{"formula": "Y2AlP3", "sg": "P-6m2", "xc": "PBEsol", "mean density of states in a window of roughly ±0.2 eV centred on EF [states/eV per atom]": 0.204}
{"formula": "Sc5InN6", "sg": "P2/m", "case": "ε_[010] = +2%, uniaxial", "xc": "PBE", "lowest Γ-point phonon frequency excluding acoustic modes (imaginary reported as negative) [cm⁻¹]": 113.3}